Computed values

## Fe2Pt5Zn in I4/mmm
MACE-MPA-0 (machine-learned potential) results
elastic constant C44: 97.32 GPa
polycrystalline Poisson's ratio ν (Hill average): 0.342
polycrystalline longitudinal elastic wave velocity vl: 4.338 km s⁻¹
shear sound speed (polycrystalline): 2.126 km s⁻¹
elastic Debye temperature θD: 290.5 K

## Mn3Pb in P63/mmc, under an applied pressure of 2 GPa
SevenNet-l3i5 (machine-learned potential) results
elastic constant C44: 66.35 GPa
polycrystalline Poisson's ratio ν (Hill average): 0.202
polycrystalline longitudinal elastic wave velocity vl: 4.027 km s⁻¹
shear sound speed (polycrystalline): 2.461 km s⁻¹
elastic Debye temperature θD: 330.2 K

## TaTi3P2 in I4mm
DFT-PBEsol results
elastic constant C44: 98.52 GPa
polycrystalline Poisson's ratio ν (Hill average): 0.280
polycrystalline longitudinal elastic wave velocity vl: 6.513 km s⁻¹
shear sound speed (polycrystalline): 3.602 km s⁻¹
elastic Debye temperature θD: 491.0 K

## HgTlN3O6 in R3
SevenNet-l3i5 (machine-learned potential) results
elastic constant C44: 7.91 GPa
polycrystalline Poisson's ratio ν (Hill average): 0.375
polycrystalline longitudinal elastic wave velocity vl: 1.977 km s⁻¹
shear sound speed (polycrystalline): 0.884 km s⁻¹
elastic Debye temperature θD: 117.3 K

## Ge2RuV5 in P-4m2
MACE-MPA-0 (machine-learned potential) results
elastic constant C44: 75.27 GPa
polycrystalline Poisson's ratio ν (Hill average): 0.298
polycrystalline longitudinal elastic wave velocity vl: 6.103 km s⁻¹
shear sound speed (polycrystalline): 3.275 km s⁻¹
elastic Debye temperature θD: 459.9 K

## Al4PtSi in P4/mmm
PET-OMat-S (machine-learned potential) results
elastic constant C44: 52.44 GPa
polycrystalline Poisson's ratio ν (Hill average): 0.320
polycrystalline longitudinal elastic wave velocity vl: 5.222 km s⁻¹
shear sound speed (polycrystalline): 2.689 km s⁻¹
elastic Debye temperature θD: 344.2 K

## VCu in P4/mmm
DFT-r2SCAN results
elastic constant C44: 117.4 GPa

## C4Nb4Ti in I4/m
PET-MAD-S 1.6 (machine-learned potential) results
elastic constant C44: 119.5 GPa
polycrystalline Poisson's ratio ν (Hill average): 0.232
polycrystalline longitudinal elastic wave velocity vl: 7.543 km s⁻¹
shear sound speed (polycrystalline): 4.455 km s⁻¹
elastic Debye temperature θD: 637.0 K